First-principles data

CuRb₂Cs₃Sb₂ (space group R3̄m, No. 166) by HSE06 => theoretical VBM–CBM gap 1.53 eV
(100) PtPdCaGe₂ surface (space group P4/nmm, No. 129), 8.6 Å thick by SG4 (remark: doubtful: it includes the strain energy of another functional's geometry) => specific surface energy 1.12 J m-2
(010) Mo₂V surface (space group P2₁/m, No. 11), 10.9 Å thick by PBEsol => WF 4.65 eV
ordered CaMg₀.₅Zn₁.₅ (space group R3̄m, No. 166), neutral Ca interstitial, 24 atoms per supercell by r2SCAN => near-Fermi-level density of states (DOS, window half-width ≈ 0.4 eV) 0.482 states/eV per atom
HfNi₂Ge₂ (space group I4/mmm, No. 139), neutral Ge-on-Ni antisite defect, 25 atoms per supercell by PBEsol => near-Fermi-level density of states (DOS, window half-width ≈ 0.4 eV) 0.415 states/eV per atom
Cr₂W (space group Fd3̄m, No. 227), neutral Cr vacancy defect, chromium-rich, 24 atoms/cell by AM05 (remark: doubtful: it includes the strain energy of another functional's geometry) => defect formation energy 2.06 eV
Mg2Mo3O8 (space group P63mc), Sn substituting for Mg (6-fold site), 1 in 4 by revTPSS (remark: doubtful: it includes the strain energy of another functional's geometry) => energy of substitution 3.49 eV
MoWS₃Se (space group Pm, No. 6), nanosheet, 2 ML by PBE0@PBE => theoretical VBM–CBM gap 2.44 eV